r2SCAN with semicore states gives a Ga atom (bonded to 5 O at 1.81 to 2.04 Å) in amorphous In-Ga-Zn oxide (In:Ga:Zn = 1:4:1) (defect-free, quenched sample 8) (remark: such values missed their lab check; a learned potential made the glass) a ⁷¹Ga quadrupolar coupling constant C_Q of 24.1 MHz.